Computed values

| formula | case | theory | remark | ΔE vs. polar Pca21 film [meV per formula unit] |
|---|---|---|---|---|
| Ba-doped antipolar orthorhombic Pbca HfO<sub>2</sub> with 3.12% Ba on the cation sites and 1.56% charge-compensating O vacancies on the O sites | Hf<sub>31</sub>BaO<sub>63</sub> SQS supercell, one configuration, matched to the polar phase's (111) plane at +3% biaxial strain, own lowest-energy orientation | HSE06 on r2SCAN+rVV10 geometries | not checked against measurements | 1.5 |